Simulation summary

With r2SCAN+rVV10, we obtain for PdVSe₄ [#12] a field gradient Vzz (V) of 3.43 ×10²¹ V/m², a field gradient's asymmetry (V) of 0.78, a quadrupole coupling size (V) of 4.31 MHz and a highest NQR line (V) of 0.862 MHz.
Calculations on VFeNiRh [#47] with r²SCAN yield a permittivity at 633 nm (ε1) of 3.9 and a permittivity at 633 nm (ε2) of 52.